Simulation summary

r2SCAN meta-GGA predicts that Ta2NbOs3Rh6 (space group C2/m) has a mean bond length at the Ta site for 12-fold coordination of 2.742 Å and a mean bond length at the Nb site for 12-fold coordination of 2.743 Å.

r2SCAN meta-GGA predicts that TaNbAu3 (space group Cmcm) has a mean bond length at the Ta site for 12-fold coordination of 2.895 Å.

r2SCAN meta-GGA gives Ta2NbPt3Al6 (space group Cmmm) a mean bond length at the Ta site for 12-fold coordination of 2.875 Å.